Calculated properties

Compound  Symmetry  Functional  ρ_calc [g/cm^3]  Decomposition energy ΔE_d (compound minus competing phases) [meV per atom]  Cohesive energy per atom [eV atom⁻¹]  Electronic density of states at the Fermi level N(E_F) [per eV per atom]
WMnB4  R-3m  r²SCAN  9.21  30  6.33  0.26